First-principles data

Compound; Space group; System; Functional; Remark; Result
Ba3 O7 Ti2; I4/mmm; -; MGGAC; -; mean electron effective mass 0.70 electron masses
Ca1 Mg3 Se4; Pm-3m; -; DFT-r2SCAN; -; mean electron effective mass 0.30 electron masses
Ge2 La2 Se1; R-3m; P = 4 GPa; DFT-r2SCAN; -; volume 24.7 Å³ per atom
Cd2Zn3SSe4; R3m; -4.5% biaxial strain in the (11-20) plane; AM05; -; calculated band gap 0.78 eV
Co1 Ni4 Pd1; P3m1; [11-20] axis strained uniaxially by -1.2%; DFT (LDA); -; net magnetic moment 0.73 μB per atom
Ag1 Au1 Sc1; I4mm; -; DFT-HSE06; -; density of states within about 0.4 eV of the Fermi level 0.290 states/eV per atom
ordered In0.5Al0.5P0.75As0.25; R3m; +2% uniaxial deformation along [0001], cell otherwise fixed; DD-RSH-CAM; -; calculated band gap 1.54 eV
Ta2 Ti1 W5; Pmm2; -; DFT-HSE06; -; density of states within about 0.2 eV of the Fermi level 0.694 states/eV per atom
LiSr2AgO4; P4/mmm; -; MACE-MPA-0+D3(BJ) (machine-learned potential); -; "elastic constant C44 34.30 GPa; Poisson's ratio (Hill average) 0.258; longitudinal speed of sound in a polycrystal 5.404 km/s; transverse speed of sound in a polycrystal 3.085 km/s; elastic Debye temperature 423.0 K"
Li1 Na2 P1; P63/mmc; -; WC; -; calculated smallest direct gap 0.822 eV
Bi2Ga2AlSb5; R3m; on the lattice of In2Ga2AlSb5; DFT-r2SCAN; without LO-TO splitting; highest zone-center phonon frequency 317 cm⁻¹
Cd2 Mg1 Sr1 Zn2; P-3m1; -; r2SCAN+rVV10; -; density of states within about 0.2 eV of the Fermi level 0.405 states/eV per atom
titanium nitride bromide; R-3m; -; r2SCAN+D3(BJ); without LO-TO splitting; highest zone-center phonon frequency 649 cm⁻¹
C2 Si1 Ti1; P-4m2; [110] axis strained uniaxially by -1.5%; DFT-HSE06; -; calculated band gap 1.61 eV
KCd2InSe4; I-42m; +3% biaxial strain in the (001) plane; MS0; doubtful: it relaxed to a cell whose proportions differ from the given one's by over 8%; "energy relative to the unstrained cell 3.166 meV/atom; mean in-plane stress, positive in tension 0.509 GPa"
Be1 Mg3 S3 Te1; R3m; -; GW (G0W0 from r2SCAN); -; calculated band gap 3.46 eV
Al1 Au2 Mg1; Cm; -; DFT-HSE06; doubtful: it includes the strain energy of another functional's geometry; formation energy -0.45 eV per atom
ordered Si0.5Ge0.25Sn0.25; R3m; P = 4 GPa; DFT-r2SCAN; -; "lattice constant a 4.004 Å; lattice constant c 19.84 Å; density 4.478 g/cm³; mean distance to the nearest neighbour 2.411 Å; shortest distance from Ge to its first shell of neighbours 2.354 Å; longest distance from Ge to its first shell of neighbours 2.526 Å"
Au1 Hf2 Nb1; P4/mmm; -; DFT-PBEsol; without LO-TO splitting; highest zone-center phonon frequency 191 cm⁻¹
As2 H2 O6 Zr1; P-3; -; DFT (LDA); -; "hole mass (harmonic mean over directions) 0.963 m_e; shear modulus (Hill average) 28.99 GPa; Young's modulus (Hill average) 68.18 GPa; elastic constant C11 97.87 GPa; elastic constant C12 -6.59 GPa; elastic constant C13 27.23 GPa"
Al6 Ni1 Pt4 Rh1; I4/mmm; -; DFT-r2SCAN; without LO-TO splitting; highest zone-center phonon frequency 348 cm⁻¹
Ni1 P2 Si1; C2; -; MACE-MPA-0 (machine-learned potential); -; volume 16.9 Å³ per atom
Ge2 S3 Sn1 Te1; Cm; -; PET-OMAD-S (machine-learned potential); -; formation energy -0.24 eV per atom
Nb5 Sn1; Cmmm; -; PET-OMAD-S (machine-learned potential); without LO-TO splitting; highest zone-center phonon frequency 235 cm⁻¹